Computed values

ordered ZrW0.5Mo0.5N2 in Cm, ε_biax = +1% in the (001) plane, all other strains zero
functional: r²SCAN
theoretical electronic band gap: 0.00 eV